DFT results

| formula | symmetry | system | theory | remark | result |
|---|---|---|---|---|---|
| CuLaSeTe | R-3m | - | DFT (PBEsol) | - | ΔEf -1.08 eV atom⁻¹ |
| CuPtTiW | Pmmm | - | r2SCAN meta-GGA | - | ΔEf -0.23 eV atom⁻¹ |
| As2GaIn4P3 | Imm2 | - | HISS | - | calculated lowest direct bandgap 1.316 eV |
| SrMgZn2H8 | Cmmm | - | PET-MAD-S 1.6+D3(BJ) (machine-learned potential) | - | Γ-point frequency of the computational cell's topmost phonon branch 1751 1/cm |
| Al2InPd9 | Immm | - | r2SCAN meta-GGA | - | density of states within about 0.4 eV of the Fermi energy 0.480 states/eV per atom; Γ-point frequency of the computational cell's topmost phonon branch 230.7 1/cm |
| MgScZn2 | Fm-3m | - | rSCAN | - | density of states within about 0.2 eV of the Fermi energy 0.336 states/eV per atom; average Fermi velocity 7.589 10⁵ m/s |
| BaGaMgSn2 | I-4m2 | - | DFT (PBEsol) | - | minimum optical phonon frequency ω_min at the Γ point (imaginary modes negative) 42.22 1/cm; phonon-limited basal-plane resistivity at 300 K 81.97 μΩ·cm; phonon contribution to the c-axis resistivity at 300 K 32.71 μΩ·cm; electron-phonon coupling strength λ 0.772; electron mean free path at 300 K 3.869 nm |
| AuAlTe2 | I-42d | - | optB86b-vdW | without LO-TO splitting | highest-frequency Γ mode without LO–TO splitting 304 1/cm |
| Mo6Ta2Zr | P-31m | - | r2SCAN meta-GGA | - | phonon-limited basal-plane resistivity at 300 K 8.382 μΩ·cm; phonon contribution to the c-axis resistivity at 300 K 8.074 μΩ·cm; electron-phonon coupling strength λ 0.335; electron mean free path at 300 K 10.90 nm |
| BeH2 | I-42d | -3.6% uniaxial strain along [100] | DFT (PBEsol) | - | strain energy 2.241 meV atom⁻¹; applied uniaxial stress (σ > 0 for tension) -2.285 GPa |
| AgNi6Sb | P-6m2 | - | SevenNet-l3i5 (machine-learned potential) | - | average volume per atom 12.7 Å³/atom |
| GeN4Y2Zn | I-4 | - | B1WC | - | calculated lowest direct bandgap 3.303 eV |
| Ca2CuGaRh | Imm2 | at 2 GPa | DFT-LDA | - | average volume per atom 18.7 Å³/atom |
| AgAl | Cmcm | on the lattice of AgSn | r2SCAN meta-GGA | - | ⟨dNN⟩ 2.732 Å; ⟨dNN⟩ (Al site, 7-fold coordination) 3.016 Å |
| PSi | Cm | - | r2SCAN+rVV10 | - | Γ-point frequency of the computational cell's topmost phonon branch 548.0 1/cm |
| Te2TlY | R-3m | - | PET-MAD-S 1.6 (machine-learned potential) | - | average volume per atom 34.8 Å³/atom |